G0W0@ωB97X-D3(BJ)//ωB97X-D3(BJ) run on gaseous FeCl2(CO), name: carbonyldichloroiron (remark: not checked against measurements) finished: binding energy of occupied level 7, counted from the highest, with levels of like energy grouped = 12.2 eV, binding energy of occupied level 8, counted from the highest, with levels of like energy grouped = 12.3 eV, binding energy of occupied level 9, counted from the highest, with levels of like energy grouped = 12.6 eV, binding energy of occupied level 10, counted from the highest, with levels of like energy grouped = 13.2 eV, binding energy of occupied level 11, counted from the highest, with levels of like energy grouped = 13.4 eV, binding energy of occupied level 12, counted from the highest, with levels of like energy grouped = 14.4 eV
G0W0@ωB97X-D3(BJ)//ωB97X-D3(BJ) run on gaseous SiFClI, name: chlorofluoroiodosilyl radical (remark: not checked against measurements) finished: binding energy of occupied level 7, counted from the highest, with levels of like energy grouped = 13.4 eV, binding energy of occupied level 8, counted from the highest, with levels of like energy grouped = 15.5 eV, binding energy of occupied level 9, counted from the highest, with levels of like energy grouped = 15.9 eV, binding energy of occupied level 10, counted from the highest, with levels of like energy grouped = 16.5 eV, binding energy of occupied level 11, counted from the highest, with levels of like energy grouped = 16.6 eV, binding energy of occupied level 12, counted from the highest, with levels of like energy grouped = 18.9 eV
G0W0@ωB97X-D3(BJ)//ωB97X-D3(BJ) run on gaseous MoFCl4, name: tetrachlorofluoromolybdenum (remark: not checked against measurements) finished: binding energy of occupied level 7, counted from the highest, with levels of like energy grouped = 12.8 eV, binding energy of occupied level 8, counted from the highest, with levels of like energy grouped = 13.7 eV, binding energy of occupied level 9, counted from the highest, with levels of like energy grouped = 14.0 eV, binding energy of occupied level 10, counted from the highest, with levels of like energy grouped = 14.4 eV, binding energy of occupied level 11, counted from the highest, with levels of like energy grouped = 14.5 eV, binding energy of occupied level 12, counted from the highest, with levels of like energy grouped = 14.7 eV
G0W0@ωB97X-D3(BJ)//ωB97X-D3(BJ) run on gaseous Ta(NH2)4, name: tetraamidotantalum (remark: not checked against measurements) finished: binding energy of occupied level 7, counted from the highest, with levels of like energy grouped = 13.6 eV, binding energy of occupied level 8, counted from the highest, with levels of like energy grouped = 15.7 eV, binding energy of occupied level 9, counted from the highest, with levels of like energy grouped = 15.9 eV, binding energy of occupied level 10, counted from the highest, with levels of like energy grouped = 25.4 eV
G0W0@ωB97X-D3(BJ)//ωB97X-D3(BJ) run on gaseous GeH2Cl2, name: dichlorogermane (remark: not checked against measurements) finished: binding energy of occupied level 7, counted from the highest, with levels of like energy grouped = 24.9 eV, binding energy of occupied level 8, counted from the highest, with levels of like energy grouped = 25.8 eV
G0W0@ωB97X-D3(BJ)//ωB97X-D3(BJ) run on gaseous BMeBr, name: bromo(methyl)boron (remark: not checked against measurements) finished: binding energy of occupied level 7, counted from the highest, with levels of like energy grouped = 14.8 eV, binding energy of occupied level 8, counted from the highest, with levels of like energy grouped = 15.1 eV, binding energy of occupied level 9, counted from the highest, with levels of like energy grouped = 15.7 eV, binding energy of occupied level 10, counted from the highest, with levels of like energy grouped = 16.2 eV, binding energy of occupied level 11, counted from the highest, with levels of like energy grouped = 23.3 eV, binding energy of occupied level 12, counted from the highest, with levels of like energy grouped = 24.8 eV
G0W0@ωB97X-D3(BJ)//ωB97X-D3(BJ) run on gaseous SiMe3(OMe), name: methoxytrimethylsilane finished: binding energy of occupied level 7, counted from the highest, with levels of like energy grouped = 14.4 eV, binding energy of occupied level 8, counted from the highest, with levels of like energy grouped = 14.9 eV, binding energy of occupied level 9, counted from the highest, with levels of like energy grouped = 15.5 eV, binding energy of occupied level 10, counted from the highest, with levels of like energy grouped = 17.1 eV
G0W0@ωB97X-D3(BJ)//ωB97X-D3(BJ) run on gaseous LaCl3(py), name: trichloro(pyridine)lanthanum (remark: not checked against measurements) finished: binding energy of occupied level 7, counted from the highest, with levels of like energy grouped = 14.4 eV, binding energy of occupied level 8, counted from the highest, with levels of like energy grouped = 15.2 eV, binding energy of occupied level 9, counted from the highest, with levels of like energy grouped = 15.6 eV, binding energy of occupied level 10, counted from the highest, with levels of like energy grouped = 16.2 eV, binding energy of occupied level 11, counted from the highest, with levels of like energy grouped = 17.4 eV, binding energy of occupied level 12, counted from the highest, with levels of like energy grouped = 17.6 eV
G0W0@ωB97X-D3(BJ)//ωB97X-D3(BJ) run on gaseous Mo(OAc)2, name: bis(acetato)molybdenum (remark: not checked against measurements) finished: binding energy of occupied level 7, counted from the highest, with levels of like energy grouped = 11.8 eV, binding energy of occupied level 8, counted from the highest, with levels of like energy grouped = 12.5 eV, binding energy of occupied level 9, counted from the highest, with levels of like energy grouped = 14.1 eV, binding energy of occupied level 10, counted from the highest, with levels of like energy grouped = 14.6 eV, binding energy of occupied level 11, counted from the highest, with levels of like energy grouped = 16.1 eV, binding energy of occupied level 12, counted from the highest, with levels of like energy grouped = 16.2 eV
G0W0@ωB97X-D3(BJ)//ωB97X-D3(BJ) run on gaseous Ir(OAc), name: (acetato)iridium (remark: not checked against measurements; a ground state's spin is unsure) finished: binding energy of occupied level 7, counted from the highest, with levels of like energy grouped = 9.6 eV, binding energy of occupied level 8, counted from the highest, with levels of like energy grouped = 9.8 eV, binding energy of occupied level 9, counted from the highest, with levels of like energy grouped = 11.1 eV, binding energy of occupied level 10, counted from the highest, with levels of like energy grouped = 11.6 eV, binding energy of occupied level 11, counted from the highest, with levels of like energy grouped = 12.0 eV, binding energy of occupied level 12, counted from the highest, with levels of like energy grouped = 12.3 eV
G0W0@ωB97X-D3(BJ)//ωB97X-D3(BJ) run on gaseous TaEtCl3, name: trichloro(ethyl)tantalum (remark: not checked against measurements) finished: binding energy of occupied level 7, counted from the highest, with levels of like energy grouped = 13.0 eV, binding energy of occupied level 8, counted from the highest, with levels of like energy grouped = 13.0 eV, binding energy of occupied level 9, counted from the highest, with levels of like energy grouped = 13.4 eV, binding energy of occupied level 10, counted from the highest, with levels of like energy grouped = 13.4 eV, binding energy of occupied level 11, counted from the highest, with levels of like energy grouped = 14.2 eV, binding energy of occupied level 12, counted from the highest, with levels of like energy grouped = 15.1 eV
G0W0@ωB97X-D3(BJ)//ωB97X-D3(BJ) run on gaseous V(OH), name: hydroxovanadium (remark: not checked against measurements) finished: binding energy of occupied level 7, counted from the highest, with levels of like energy grouped = 29.3 eV
G0W0@ωB97X-D3(BJ)//ωB97X-D3(BJ) run on gaseous AlMe(dmae), name: (2-dimethylaminoethoxo)(methyl)aluminium (remark: not checked against measurements) finished: binding energy of occupied level 7, counted from the highest, with levels of like energy grouped = 11.7 eV, binding energy of occupied level 8, counted from the highest, with levels of like energy grouped = 11.9 eV, binding energy of occupied level 9, counted from the highest, with levels of like energy grouped = 13.1 eV, binding energy of occupied level 10, counted from the highest, with levels of like energy grouped = 13.4 eV, binding energy of occupied level 11, counted from the highest, with levels of like energy grouped = 13.5 eV, binding energy of occupied level 12, counted from the highest, with levels of like energy grouped = 14.2 eV
G0W0@ωB97X-D3(BJ)//ωB97X-D3(BJ) run on gaseous PtCl2(tmeda), name: dichloro(tetramethylethylenediamine)platinum (remark: not checked against measurements) finished: binding energy of occupied level 7, counted from the highest, with levels of like energy grouped = 11.1 eV, binding energy of occupied level 8, counted from the highest, with levels of like energy grouped = 12.7 eV, binding energy of occupied level 9, counted from the highest, with levels of like energy grouped = 12.7 eV, binding energy of occupied level 10, counted from the highest, with levels of like energy grouped = 13.5 eV, binding energy of occupied level 11, counted from the highest, with levels of like energy grouped = 13.9 eV, binding energy of occupied level 12, counted from the highest, with levels of like energy grouped = 14.1 eV
G0W0@ωB97X-D3(BJ)//ωB97X-D3(BJ) run on gaseous Ru(CO)3, name: tricarbonylruthenium (remark: not checked against measurements) finished: binding energy of occupied level 7, counted from the highest, with levels of like energy grouped = 15.9 eV, binding energy of occupied level 8, counted from the highest, with levels of like energy grouped = 16.1 eV, binding energy of occupied level 9, counted from the highest, with levels of like energy grouped = 16.2 eV, binding energy of occupied level 10, counted from the highest, with levels of like energy grouped = 18.8 eV, binding energy of occupied level 11, counted from the highest, with levels of like energy grouped = 19.1 eV, binding energy of occupied level 12, counted from the highest, with levels of like energy grouped = 34.6 eV
G0W0@ωB97X-D3(BJ)//ωB97X-D3(BJ) run on gaseous WF5(OtBu), name: (tert-butoxo)pentafluorotungsten (remark: not checked against measurements) finished: binding energy of occupied level 7, counted from the highest, with levels of like energy grouped = 14.9 eV, binding energy of occupied level 8, counted from the highest, with levels of like energy grouped = 15.0 eV, binding energy of occupied level 9, counted from the highest, with levels of like energy grouped = 15.0 eV, binding energy of occupied level 10, counted from the highest, with levels of like energy grouped = 15.3 eV, binding energy of occupied level 11, counted from the highest, with levels of like energy grouped = 15.7 eV, binding energy of occupied level 12, counted from the highest, with levels of like energy grouped = 16.2 eV
G0W0@ωB97X-D3(BJ)//ωB97X-D3(BJ) run on gaseous BCl(NEtMe), name: chloro(ethylmethylamido)boron (remark: not checked against measurements) finished: binding energy of occupied level 7, counted from the highest, with levels of like energy grouped = 13.3 eV, binding energy of occupied level 8, counted from the highest, with levels of like energy grouped = 13.7 eV, binding energy of occupied level 9, counted from the highest, with levels of like energy grouped = 14.4 eV, binding energy of occupied level 10, counted from the highest, with levels of like energy grouped = 14.7 eV, binding energy of occupied level 11, counted from the highest, with levels of like energy grouped = 14.9 eV, binding energy of occupied level 12, counted from the highest, with levels of like energy grouped = 15.4 eV
G0W0@ωB97X-D3(BJ)//ωB97X-D3(BJ) run on gaseous ReO, name: rhenium monoxide (remark: not checked against measurements; a ground state's spin is unsure; lacks the spin-orbit correction) finished: binding energy of occupied level 7, counted from the highest, with levels of like energy grouped = 14.0 eV, binding energy of occupied level 8, counted from the highest, with levels of like energy grouped = 14.3 eV, binding energy of occupied level 9, counted from the highest, with levels of like energy grouped = 14.3 eV, binding energy of occupied level 10, counted from the highest, with levels of like energy grouped = 28.8 eV
G0W0@ωB97X-D3(BJ)//ωB97X-D3(BJ) run on gaseous GaH2(OH2), name: aquadihydridogallium (remark: not checked against measurements) finished: binding energy of occupied level 7, counted from the highest, with levels of like energy grouped = 16.7 eV, binding energy of occupied level 8, counted from the highest, with levels of like energy grouped = 20.4 eV, binding energy of occupied level 9, counted from the highest, with levels of like energy grouped = 25.6 eV, binding energy of occupied level 10, counted from the highest, with levels of like energy grouped = 34.0 eV
G0W0@ωB97X-D3(BJ)//ωB97X-D3(BJ) run on gaseous BH(AsH3), name: (arsine)hydridoboron (remark: not checked against measurements; a ground state's spin is unsure; a species has a lower, rearranged form) finished: binding energy of occupied level 7, counted from the highest, with levels of like energy grouped = 14.7 eV, binding energy of occupied level 8, counted from the highest, with levels of like energy grouped = 15.1 eV, binding energy of occupied level 9, counted from the highest, with levels of like energy grouped = 16.3 eV, binding energy of occupied level 10, counted from the highest, with levels of like energy grouped = 22.2 eV
G0W0@ωB97X-D3(BJ)//ωB97X-D3(BJ) run on gaseous CuCp(C2H4), name: (cyclopentadienyl)(ethylene)copper (remark: not checked against measurements) finished: binding energy of occupied level 7, counted from the highest, with levels of like energy grouped = 12.6 eV, binding energy of occupied level 8, counted from the highest, with levels of like energy grouped = 13.2 eV, binding energy of occupied level 9, counted from the highest, with levels of like energy grouped = 13.3 eV, binding energy of occupied level 10, counted from the highest, with levels of like energy grouped = 13.5 eV, binding energy of occupied level 11, counted from the highest, with levels of like energy grouped = 15.3 eV, binding energy of occupied level 12, counted from the highest, with levels of like energy grouped = 16.6 eV
G0W0@ωB97X-D3(BJ)//ωB97X-D3(BJ) run on gaseous TaO2F, name: fluorodioxotantalum (remark: not checked against measurements) finished: binding energy of occupied level 7, counted from the highest, with levels of like energy grouped = 15.6 eV, binding energy of occupied level 8, counted from the highest, with levels of like energy grouped = 16.3 eV, binding energy of occupied level 9, counted from the highest, with levels of like energy grouped = 27.7 eV, binding energy of occupied level 10, counted from the highest, with levels of like energy grouped = 36.6 eV
G0W0@ωB97X-D3(BJ)//ωB97X-D3(BJ) run on gaseous SiCp, name: (cyclopentadienyl)silicon (remark: not checked against measurements) finished: binding energy of occupied level 7, counted from the highest, with levels of like energy grouped = 11.1 eV, binding energy of occupied level 8, counted from the highest, with levels of like energy grouped = 13.4 eV, binding energy of occupied level 9, counted from the highest, with levels of like energy grouped = 13.9 eV, binding energy of occupied level 10, counted from the highest, with levels of like energy grouped = 14.1 eV, binding energy of occupied level 11, counted from the highest, with levels of like energy grouped = 15.5 eV, binding energy of occupied level 12, counted from the highest, with levels of like energy grouped = 15.9 eV
G0W0@ωB97X-D3(BJ)//ωB97X-D3(BJ) run on gaseous HSO2, name: hydridodioxosulfur (remark: not checked against measurements) finished: binding energy of occupied level 7, counted from the highest, with levels of like energy grouped = 16.4 eV, binding energy of occupied level 8, counted from the highest, with levels of like energy grouped = 16.8 eV, binding energy of occupied level 9, counted from the highest, with levels of like energy grouped = 17.0 eV, binding energy of occupied level 10, counted from the highest, with levels of like energy grouped = 17.7 eV, binding energy of occupied level 11, counted from the highest, with levels of like energy grouped = 18.3 eV, binding energy of occupied level 12, counted from the highest, with levels of like energy grouped = 21.9 eV
G0W0@ωB97X-D3(BJ)//ωB97X-D3(BJ) run on gaseous NbF5(PMe3), name: pentafluoro(trimethylphosphine)niobium (remark: not checked against measurements) finished: binding energy of occupied level 7, counted from the highest, with levels of like energy grouped = 14.8 eV, binding energy of occupied level 8, counted from the highest, with levels of like energy grouped = 15.1 eV, binding energy of occupied level 9, counted from the highest, with levels of like energy grouped = 15.7 eV, binding energy of occupied level 10, counted from the highest, with levels of like energy grouped = 15.7 eV, binding energy of occupied level 11, counted from the highest, with levels of like energy grouped = 15.7 eV, binding energy of occupied level 12, counted from the highest, with levels of like energy grouped = 16.2 eV
G0W0@ωB97X-D3(BJ)//ωB97X-D3(BJ) run on gaseous Si(NMe2)4, name: tetrakis(dimethylamino)silane finished: binding energy of occupied level 7, counted from the highest, with levels of like energy grouped = 14.8 eV, binding energy of occupied level 8, counted from the highest, with levels of like energy grouped = 15.0 eV, binding energy of occupied level 9, counted from the highest, with levels of like energy grouped = 15.4 eV, binding energy of occupied level 10, counted from the highest, with levels of like energy grouped = 16.1 eV, binding energy of occupied level 11, counted from the highest, with levels of like energy grouped = 17.3 eV, binding energy of occupied level 12, counted from the highest, with levels of like energy grouped = 20.0 eV
G0W0@ωB97X-D3(BJ)//ωB97X-D3(BJ) run on gaseous Si(NHtBu)2, name: bis(tert-butylamido)silicon finished: binding energy of occupied level 7, counted from the highest, with levels of like energy grouped = 12.2 eV, binding energy of occupied level 8, counted from the highest, with levels of like energy grouped = 13.2 eV, binding energy of occupied level 9, counted from the highest, with levels of like energy grouped = 13.2 eV, binding energy of occupied level 10, counted from the highest, with levels of like energy grouped = 13.5 eV, binding energy of occupied level 11, counted from the highest, with levels of like energy grouped = 13.9 eV, binding energy of occupied level 12, counted from the highest, with levels of like energy grouped = 14.4 eV
G0W0@ωB97X-D3(BJ)//ωB97X-D3(BJ) run on gaseous Ru(O2CH), name: (formato)ruthenium (remark: not checked against measurements) finished: binding energy of occupied level 7, counted from the highest, with levels of like energy grouped = 11.1 eV, binding energy of occupied level 8, counted from the highest, with levels of like energy grouped = 11.6 eV, binding energy of occupied level 9, counted from the highest, with levels of like energy grouped = 14.6 eV, binding energy of occupied level 10, counted from the highest, with levels of like energy grouped = 15.4 eV, binding energy of occupied level 11, counted from the highest, with levels of like energy grouped = 16.2 eV, binding energy of occupied level 12, counted from the highest, with levels of like energy grouped = 19.4 eV
G0W0@ωB97X-D3(BJ)//ωB97X-D3(BJ) run on gaseous Ir(NO), name: nitrosyliridium (remark: not checked against measurements) finished: binding energy of occupied level 7, counted from the highest, with levels of like energy grouped = 36.9 eV
G0W0@ωB97X-D3(BJ)//ωB97X-D3(BJ) run on gaseous WHCl4, name: tetrachlorohydridotungsten (remark: not checked against measurements) finished: binding energy of occupied level 7, counted from the highest, with levels of like energy grouped = 13.0 eV, binding energy of occupied level 8, counted from the highest, with levels of like energy grouped = 13.3 eV, binding energy of occupied level 9, counted from the highest, with levels of like energy grouped = 13.8 eV, binding energy of occupied level 10, counted from the highest, with levels of like energy grouped = 14.2 eV, binding energy of occupied level 11, counted from the highest, with levels of like energy grouped = 14.3 eV, binding energy of occupied level 12, counted from the highest, with levels of like energy grouped = 14.5 eV
G0W0@ωB97X-D3(BJ)//ωB97X-D3(BJ) run on gaseous GeCl2(NMe2), name: dichloro(dimethylamido)germanium (remark: not checked against measurements) finished: binding energy of occupied level 7, counted from the highest, with levels of like energy grouped = 12.3 eV, binding energy of occupied level 8, counted from the highest, with levels of like energy grouped = 12.5 eV, binding energy of occupied level 9, counted from the highest, with levels of like energy grouped = 12.8 eV, binding energy of occupied level 10, counted from the highest, with levels of like energy grouped = 13.0 eV, binding energy of occupied level 11, counted from the highest, with levels of like energy grouped = 13.1 eV, binding energy of occupied level 12, counted from the highest, with levels of like energy grouped = 13.4 eV
G0W0@ωB97X-D3(BJ)//ωB97X-D3(BJ) run on gaseous Mo(NtBu)(OH)2, name: (tert-butylimido)dihydroxomolybdenum (remark: not checked against measurements; a ground state's spin is unsure) finished: binding energy of occupied level 7, counted from the highest, with levels of like energy grouped = 12.5 eV, binding energy of occupied level 8, counted from the highest, with levels of like energy grouped = 12.5 eV, binding energy of occupied level 9, counted from the highest, with levels of like energy grouped = 13.3 eV, binding energy of occupied level 10, counted from the highest, with levels of like energy grouped = 13.4 eV, binding energy of occupied level 11, counted from the highest, with levels of like energy grouped = 14.1 eV, binding energy of occupied level 12, counted from the highest, with levels of like energy grouped = 15.4 eV